DFT results

Within PET-OMAD-S (machine-learned potential), CaMg$_2$Te$_3$ [Immm] is found to have an enthalpy of formation of -1.1 eV per atom.

Within r²SCAN+D3(BJ)-ATM, Ca$_3$Zn$_2$P$_4$ [C2/m] is found to have an enthalpy of formation of -1.0 eV per atom.

Within r²SCAN+D4, SrBi2O6 [P-31m] is found to have an enthalpy of formation of -1.5 eV per atom.

Within RPA@r²SCAN, TiVNi [I4mm] is found to have an enthalpy of formation of -0.1 eV per atom.